formula  case  functional  remark  result
glassy O0.5714In0.1429Ga0.1429Zn0.1429  P incorporated on the Ga site (P_Ga), mean over sites  r2SCAN  the same calculation in HSE06 failed its lab check; a learned potential made the glass; only 1 of 6 sites gave a value  E(+1/+2) - E_VBM 1.87 eV; E(0/+1) - E_VBM 1.83 eV
amorphous HfAl2O5  Cl on O's site, mean over sites  HSE06  this method failed its lab check; a learned potential made the glass; the carrier often lies away from the defect  E(0/+1) - E_VBM 4.80 eV; E_CBM - E(0/+1) 0.93 eV; E(-1/0) - E_VBM 4.54 eV; E_CBM - E(-1/0) 1.19 eV; E(-1/+1) - E_VBM 4.67 eV; E_CBM - E(-1/+1) 1.06 eV